{"compound": "NiB(010) (Cmcm)/HfO₂(11-1) (P2₁/c) interface, fit 2", "method": "r2SCAN+rVV10", "remark": "this method failed a lab check: work of separation", "work of separation [J/m²]": 0.966}